the reaction HBr* → Br* + H* on Mo(321) precovered with 7.2 Br per nm², 1.11 nm² cell / rev-vdW-DF2 (remark: the saddle is mainly another motion than the bond's breaking) / d(Br–H) at the transition state for the bond being cleaved: 1.50 Å / ν‡ (magnitude of the imaginary frequency, fixed slab): 502 1/cm / net charge on the adsorbate at the saddle point (Bader partitioning): -0.06 e / zero-point energy correction to the forward activation energy: -0.05 eV